crystal; space group; system; method; m_Sb at the TS [μ_B]; V_rel (saddle point) [Å^3]; shortest Sb-Ni interatomic distance at the saddle point [Å]; shortest Sb-Al interatomic distance at the saddle point [Å]
NiAl (nickel monoaluminide); Pm3̄m; vacancy-assisted antimony migration, from substitutional Sb on the Ni sublattice plus an Ni vacancy, the most stable pair having Sb on an Al site; DFT-r2SCAN; 0; 17.9; 2.39; 2.73